Calculated properties

r2SCAN run on ordered Sn0.375Ge0.625S [Cm], Cm order with 38% unlike pairs (remark: doubtful: it includes the strain energy of another functional's geometry) finished: E − E(Cm order, 25% unlike pairs) = 0.897 meV per atom